Calculated properties

Σ29 (423)[11-2] symmetric tilt grain boundary in fcc Cu
functional: r²SCAN
closest Cu-Cu approach: 2.33 Å